DFT results

According to r2SCAN meta-GGA, Ba2SrFeN3 (space group Pm, #6) has a density of 5.08 g/cm³, an energy above competing phases of 18 meV/atom and a cohesive energy of 4.30 eV/atom.